compound & symmetry & theory & K_0 [GPa] \\
\hline
CdAlSbSe & R3m, no. 160 & SevenNet-l3i5 (machine-learned potential) & 43 \\
Bi2InTe3SeCl & Cm, no. 8 & DFT-PBEsol & 24 \\
RbCd4P2As & P4/mmm, no. 123 & PET-OMat-S (machine-learned potential) & 25 \\
ordered Sn0.5Ge0.125Si0.375 & Pmm2, no. 25 & DFT-PBEsol & 57 \\
Ta2Cr & P4/nmm, no. 129 & GAM & 207 \\
Ra2SrSeS2 & C2/c, no. 15 & DFT-r2SCAN & 41 \\
Ni2CuIn & Pmmm, no. 47 & DFT-PBEsol & 164 \\
IrCu4Al3 & P3m1, no. 156 & MACE-MPA-0 (machine-learned potential) & 128 \\
CoNi2RhAl4 & Pmmm, no. 47 & DFT-PBEsol & 187 \\
Pt2AgAu5 & I4/mmm, no. 139 & PET-OMAD-S (machine-learned potential) & 179 \\
LaNbS4 & C2/c & MACE-MPA-0 (machine-learned potential) & 57 \\
AgCdPO4 & I-4, no. 82 & DFT-PBEsol & 65 \\